- ordered MgAl0.5In0.5PO5 in P21, monoclinic: RPBE (remark: doubtful: it includes the strain energy of another functional's geometry) alloy formation enthalpy from the P21/c parent compounds MgAlPO5 and MgInPO5 4.265 meV/atom